Simulation summary

Compound, Symmetry, Method, "Bulk resistivity times mean free path, ρ_0λ [10⁻¹⁶ Ω m²]", Resistivity–mean free path product along the most favorable axis [10⁻¹⁶ Ω m²], Worst-axis ρλ product [10⁻¹⁶ Ω m²], Spin polarization of the current (negative for minority spin) [%]
Ca2LaCu6, P6/mmm, r2SCAN, 13.4, 12.4, 16.1, 0.00
rhombohedral C2NbZr, No. 166, r2SCAN, 10.9, 9.9, 11.5, 0.00
cubic GaNb6Pd, No. 200, r2SCAN, 11.9, 11.9, 11.9, -11
hexagonal Ga2Ni3Zr, No. 194, r2SCAN, 15.3, 12.1, 31.7, 0.00
orthorhombic ScSeTe, No. 63, r2SCAN+rVV10, 34.6, 13.8, 150.5, 0.00
tetragonal Ge2Mn2Tb, No. 139, r2SCAN, 36.8, 33.9, 38.4, 0.00
monoclinic Ag2S2Te, No. 12, r2SCAN+rVV10, 41.4, 33.6, 72.3, 0.00
LiMg3Cu8, R3m, r2SCAN, 11.9, 11.0, 12.4, 0.00
monoclinic MoTa6, No. 12, r2SCAN, 6.5, 4.5, 10.1, 0.00
monoclinic Ca8Fe3N8, No. 12, r2SCAN, 121.3, 80.3, 268.1, 100
tetragonal Ir8Sr3Y, No. 115, r2SCAN, 26.6, 25.7, 28.8, 0.00